Simulation summary

| Compound | Symmetry | System | Functional | Remark | Work function [eV] |
|---|---|---|---|---|---|
| CaAu2Si2 | - | (100) film, about 11 Å thick, with Ni for the outermost Au | r²SCAN | - | 4.03 |
| (11-20)-oriented TaWCN surface | No. 187 | 4.4 Å thick layer | optB88-vdW | - | 4.61 |
| AcFBrI | - | O at the F position in a sheet, substituted fraction x = 1/9 | r²SCAN | doubtful | 7.09 |
| (110)-oriented Ti2ZnAl surface | No. 123 | 3.9 Å thick layer | MS1 | - | 3.77 |
| (10-10)-oriented TaMoFe4 surface | No. 164 | 8.1 Å thick layer | GGA-PBEsol | - | 4.44 |
| (001)-oriented Y4RhNi surface | No. 15 | 10.1 Å thick layer | GGA-PBEsol | - | 3.03 |
| (100)-oriented Sc5AsTe5 surface | No. 12 | 6.0 Å thick layer | r²SCAN | - | 4.03 |
| Mn5Rh | P-62m | (10-10) surface, 11.3 Å film | r²SCAN | - | 4.37 |
| ZrTi4Mn | C2/m | (010) surface, 8.9 Å film | HSE | - | 4.07 |
| (100)-oriented SrMg2Rh2 surface | No. 127 | 7.8 Å thick layer | optB88-vdW | - | 3.37 |
| (110)-oriented Mg4GaSn5 surface | No. 123 | 4.7 Å thick layer | DFT-LDA | - | 4.46 |
| CaMgP2Se6 | - | neutral Mg-on-P antisite in a sheet, 30-atom cell | r²SCAN | doubtful | 6.14 |
| (11-20)-oriented MgAu2ZnAl surface | No. 156 | 4.4 Å thick layer | GGA-PBEsol | - | 4.16 |
| (100)-oriented Nb2W2Mo3 surface | No. 12 | 5.0 Å thick layer | GGA-PBEsol | - | 4.09 |
| (110)-oriented Zr4PdAu surface | No. 123 | 4.7 Å thick layer | r2SCAN+D3(BJ)-ATM | - | 3.90 |
| MnCo4Al5 | P4/mmm | (110) surface, 4.0 Å film | HSE | doubtful | 4.30 |
| W4Mo4Cr | Fmmm | (010) surface, 18.7 Å film | r²SCAN | - | 4.34 |
| Fe2CoPtNi2 | P4mm | (110) surface, 7.3 Å film | r²SCAN | - | 4.72 |
| NdAuSb2 | P4/nmm | (100) surface, 6.6 Å film | GGA-PBEsol | - | 3.99 |
| TiAuAl | I4mm | (110) surface, 10.4 Å film | r²SCAN | - | 4.34 |
| (100)-oriented Pt2PdB surface | No. 63 | 5.1 Å thick layer | r2SCAN+SOC | - | 5.07 |
| (101)-oriented ordered W1.5Mo0.5Cr surface | No. 123 | 11.6 Å thick layer | HSE | - | 4.19 |
| (110)-oriented CdHg2Te3 surface | No. 22 | 4.5 Å thick layer | r²SCAN | - | 4.61 |
| (110)-oriented FeCo2Pt surface | No. 99 | 5.6 Å thick layer | HSE | - | 4.67 |